{"formula": "alpha-Al2O3", "sg": "R-3c", "case": "C on Al's site next to La on Al's site, charge +2, spin 1/2, about C1 symmetry, nucleus: La with 11 O at 2.14 to 3.05 Å, part of the defect, 2.14 Å from the atom with the most spin", "xc": "DFT-HSE06", "remark": "the isotropic part lacks core polarization", "principal ¹³⁹La hyperfine value (smallest in size) [MHz]": 27.8, "principal ¹³⁹La hyperfine value (middle in size) [MHz]": 28.7, "principal ¹³⁹La hyperfine value (largest in size) [MHz]": 232}
{"formula": "hexagonal La2O3", "sg": "P-3m1", "case": "F on O's site next to a vacancy of La, charge -3, spin 1/2, on the O site with 4 La at a mean 2.39 Å, about Cs symmetry, nucleus: La with 7 O at 2.35 to 2.80 Å, 3.76 Å from the atom with the most spin, mean of 2 alike", "xc": "DFT-HSE06", "remark": "hardly checked against measurements for such a metal; the orbital term is left out, and may be large; the isotropic part lacks core polarization", "principal ¹³⁹La hyperfine value (smallest in size) [MHz]": -4.03, "principal ¹³⁹La hyperfine value (middle in size) [MHz]": -13.4, "principal ¹³⁹La hyperfine value (largest in size) [MHz]": -15.1}